First-principles data

a free-standing (001) film of 6 cation layers cut from polar orthorhombic (Pca21) HfO2, polar axis c, with 2 HCl taken up on each face per 26 Å² cell, faces named by its polarization as cut / r²SCAN+rVV10 (remark: not checked against measurements; the film left that phase as it relaxed, and what it became depends on the search) / (d_2,3 − d_bulk)/d_bulk for cation planes numbered from the +P face 7.0 % / (d_3,4 − d_bulk)/d_bulk for cation planes numbered from the +P face -7.6 % / (d_4,5 − d_bulk)/d_bulk for cation planes numbered from the +P face 7.0 %